Computed values

Within G0W0 from r2SCAN, ordered GeSe$_{0.75}$S$_{0.25}$ (space group Pmn2$_1$, orthorhombic) is found to have a lifetime of electrons 15 eV above the conduction bottom by G0W0 of 0.40 fs.